Simulation summary

LDA predicts that the (100) surface of FeCoNi (C2/m) (5.9 Å film) has a ⟨dNN⟩ of 2.385 Å, a slab thickness between the outermost nuclei of 3.947 Å and a smallest interatomic separation of 2.373 Å.

PBEsol predicts that a (101) film of ditantalum silicide (Ta2Si) (about 10 Å thick, with Zr for the outermost Si) has a ⟨dNN⟩ of 2.591 Å, a thickness excluding van der Waals radii of 9.126 Å and a nearest-neighbour separation between a substitutional atom and the host film of 2.692 Å.

PBEsol predicts that a (001) film of cobalt monoxide (CoO) (about 12 Å thick, with Mn for the outermost Co) has a ⟨dNN⟩ of 2.082 Å, a thickness excluding van der Waals radii of 10.81 Å and a nearest-neighbour separation between a substitutional atom and the host film of 2.097 Å.

PBEsol gives the Cd1 Mn1 Te2(11-20) surface (P-3m1) (8.3 Å film) a ⟨dNN⟩ of 2.822 Å, a slab thickness between the outermost nuclei of 7.600 Å and a smallest interatomic separation of 2.792 Å.

PBE gives the (010) surface of WMoSi4 (Pmmn) (15.7 Å film) a ⟨dNN⟩ of 2.576 Å, a slab thickness between the outermost nuclei of 14.25 Å and a smallest interatomic separation of 2.527 Å.

PBEsol predicts that the ordered Ta0.5Nb0.5C(110) surface (P4/mmm) (11.1 Å film) has a ⟨dNN⟩ of 2.167 Å, a slab thickness between the outermost nuclei of 9.046 Å and a smallest interatomic separation of 2.089 Å.

PBE gives the (100) surface of TiCuAl4 (P4/nmm) (6.0 Å film) a ⟨dNN⟩ of 2.532 Å, a slab thickness between the outermost nuclei of 5.179 Å and a smallest interatomic separation of 2.380 Å.

PBE predicts that the (001) surface of Li2MnCoAs2 (P-4m2) (6.2 Å film) (remark: doubtful) has a ⟨dNN⟩ of 2.514 Å, a slab thickness between the outermost nuclei of 3.962 Å and a smallest interatomic separation of 2.400 Å.

PBE predicts that a (100)-oriented surface of N-melilite (Y2Si3N4O3) (3.8 Å film) has a ⟨dNN⟩ of 1.784 Å, a slab thickness between the outermost nuclei of 2.272 Å and a smallest interatomic separation of 1.642 Å.

PBE predicts that a (10-11)-oriented surface of heazlewoodite (trinickel disulfide) (12.2 Å film) has a ⟨dNN⟩ of 2.231 Å, a slab thickness between the outermost nuclei of 10.23 Å and a smallest interatomic separation of 2.199 Å.

PBEsol gives the MoSi2-type Au2Al(001) surface (I4/mmm) (17.5 Å film) a ⟨dNN⟩ of 2.716 Å, a slab thickness between the outermost nuclei of 15.88 Å and a smallest interatomic separation of 2.675 Å.

PBEsol predicts that the Cu3 In2 O6 Y1(010) surface (C2/m) (15.2 Å film) has a ⟨dNN⟩ of 1.902 Å, a slab thickness between the outermost nuclei of 13.53 Å and a smallest interatomic separation of 1.799 Å.

PBEsol gives the (11-20) surface of CoAl (R-3m) (6.7 Å film) a ⟨dNN⟩ of 2.416 Å, a slab thickness between the outermost nuclei of 5.532 Å and a smallest interatomic separation of 2.335 Å.

PBE gives the epsilon-iron monosilicide(001) surface (4.5 Å film) (remark: doubtful) a ⟨dNN⟩ of 2.258 Å, a slab thickness between the outermost nuclei of 2.862 Å and a smallest interatomic separation of 2.257 Å.

PBEsol predicts that the (11-20) surface of AgAuCuSn (P3m1) (4.2 Å film) has a ⟨dNN⟩ of 2.562 Å, a slab thickness between the outermost nuclei of 2.402 Å and a smallest interatomic separation of 2.541 Å.

PBE predicts that the N3 Nb1 Ti2(010) surface (Immm) (6.5 Å film) has a ⟨dNN⟩ of 2.075 Å, a slab thickness between the outermost nuclei of 4.519 Å and a smallest interatomic separation of 1.990 Å.

PBEsol gives the Al1 Ga1 In1 Sb3(100) surface (Imm2) (6.7 Å film) a ⟨dNN⟩ of 2.692 Å, a slab thickness between the outermost nuclei of 5.108 Å and a smallest interatomic separation of 2.648 Å.

PBE predicts that the Ge4 Ti1 V1(110) surface (F222) (6.5 Å film) has a ⟨dNN⟩ of 2.529 Å, a slab thickness between the outermost nuclei of 6.198 Å and a smallest interatomic separation of 2.498 Å.

PBE gives the As2 Ni2 Sr1(101) surface (I4/mmm) (11.6 Å film) a ⟨dNN⟩ of 2.490 Å, a slab thickness between the outermost nuclei of 10.73 Å and a smallest interatomic separation of 2.292 Å.

PBEsol gives the (010) surface of Fe2Co (Fmmm) (9.9 Å film) a ⟨dNN⟩ of 2.393 Å, a slab thickness between the outermost nuclei of 7.982 Å and a smallest interatomic separation of 2.342 Å.

PBE+D3(BJ) predicts that a sheet of Sb2 Se2 Sn1 Te2 (R3m) (2 layers) has a ⟨dNN⟩ of 2.930 Å, a thickness excluding van der Waals radii of 23.89 Å and an average layer spacing d_avg of 13.31 Å.

PBEsol gives the Bi1 Ni1 P1(100) surface (Pca2_1) (9.0 Å film) a ⟨dNN⟩ of 2.363 Å, a slab thickness between the outermost nuclei of 7.315 Å and a smallest interatomic separation of 2.204 Å.

PBEsol gives the C1 N2 Ta3(010) surface (Imm2) (4.5 Å film) a ⟨dNN⟩ of 2.006 Å, a slab thickness between the outermost nuclei of 3.543 Å and a smallest interatomic separation of 1.985 Å.

PBEsol gives the 3R-silver indium oxide(11-20) surface (9.8 Å film) a ⟨dNN⟩ of 2.067 Å, a slab thickness between the outermost nuclei of 8.245 Å and a smallest interatomic separation of 2.024 Å.

PBE predicts that the β-cristobalite silicon dioxide(110) surface (I-42d) (10.7 Å film) has a ⟨dNN⟩ of 1.602 Å, a slab thickness between the outermost nuclei of 10.14 Å and a smallest interatomic separation of 1.527 Å.

PBEsol gives a (110) film of indium(III) arsenide (InAs) (about 9 Å thick, with N for the outermost As) a ⟨dNN⟩ of 2.293 Å, a thickness excluding van der Waals radii of 5.274 Å and a nearest-neighbour separation between a substitutional atom and the host film of 2.121 Å.

PBE predicts that a (100)-oriented surface of magnesium metasilicate (MgSiO3) (C2/m) (6.3 Å film) has a ⟨dNN⟩ of 1.725 Å, a slab thickness between the outermost nuclei of 5.852 Å and a smallest interatomic separation of 1.634 Å.

PBE predicts that the ZB gallium(III) arsenide(110) surface (14.2 Å film) has a ⟨dNN⟩ of 2.484 Å, a slab thickness between the outermost nuclei of 12.72 Å and a smallest interatomic separation of 2.464 Å.

PBEsol predicts that the (11-20) surface of In4AlAs5 (R3m) (6.4 Å film) has a ⟨dNN⟩ of 2.575 Å, a slab thickness between the outermost nuclei of 4.853 Å and a smallest interatomic separation of 2.430 Å.

r²SCAN predicts that the C1 Hf1 N2 Ti2(010) surface (Imm2) (8.7 Å film) has a ⟨dNN⟩ of 2.089 Å, a slab thickness between the outermost nuclei of 6.654 Å and a smallest interatomic separation of 2.000 Å.

PBEsol predicts that the Al1 In5 N6(10-10) surface (P31m) (10.4 Å film) has a ⟨dNN⟩ of 2.022 Å, a slab thickness between the outermost nuclei of 8.988 Å and a smallest interatomic separation of 1.875 Å.

PBEsol gives the (11-20) surface of TaInS2 (P-6m2) (8.2 Å film) a ⟨dNN⟩ of 2.511 Å, a slab thickness between the outermost nuclei of 6.901 Å and a smallest interatomic separation of 2.334 Å.